First-principles data

Task: estimate the PET-MAD-S 1.6 (machine-learned potential) result for trigonal Si5C3Ge2 in P3m1.
Answer: cell volume per atom 13.5 A^3/atom